First-principles data

Compound	Space group	Case	Theory	Remark	Result
orthorhombic Pd2Ag2Ga	Fmmm	-	HSE06	-	density of states within about 0.4 eV of the Fermi level 0.230 states/eV per atom; highest zone-centre vibration of the computed cell 222.9 cm⁻¹
TlGaAl3As5	Imm2	-	PBEsol	-	volume 24.1 Å³ per atom
orthorhombic MgMn2Se2Te	Imm2	-	PBEsol	not the ground state	volume 27.0 Å³ per atom
CsRbTe2	Pmc21	-	LDA (VWN)	doubtful: it includes the strain energy of another functional's geometry	energy of mixing from CsTe and RbTe in the Pbam structure 8.639 meV/atom
trigonal Zn2SSe	P3m1	+1% biaxial strain in the (0001) plane, other dimensions held	PBEsol	-	computed smallest direct gap 1.414 eV
monoclinic CaO2	C2/c	-	LDA	-	computed band gap 2.81 eV
rhombohedral Mg7S2Se3Te2	R3m	+2% biaxial strain in the (0001) plane	PBEsol	-	lattice constant a 4.316 Å; lattice constant c 71.81 Å; density 3.123 g/cm³; mean distance to the nearest neighbour 2.560 Å; shortest distance from Mg to its first shell of neighbours 2.444 Å; longest distance from Mg to its first shell of neighbours 2.786 Å
Pb5SSe4	C2/m	-	LDA	-	volume 26.5 Å³ per atom
tetragonal ZrAgZn2	P4/mmm	-	HSE06	-	computed band gap 0.00 eV
RbMg4PAs2	P4/mmm	-	PBEsol	doubtful	mean electron mass 0.37 electron masses
trigonal HfSn2S2Se4	P3m1	-	r2SCAN+rVV10	-	lattice constant a 3.752 Å; lattice constant c 18.42 Å; density 5.885 g/cm³; mean distance to the nearest neighbour 2.640 Å
Hf4Pt4ZnHg3	P-1	-	r2SCAN	-	volume 18.4 Å³ per atom